DFT results

DFT (PBEsol) run on AuSnSrZn2 [I4mm] finished: heat of formation = -0.45 eV atom⁻¹
BEEF-vdW run on In2Se [P-3m1] finished: heat of formation = -0.35 eV atom⁻¹
DFT (r2SCAN) run on AlAsGa2P2 [P-3m1] finished: heat of formation = -0.14 eV atom⁻¹
DFT (PBEsol) run on AlAs5BGa3 [Imm2] finished: heat of formation = -0.16 eV atom⁻¹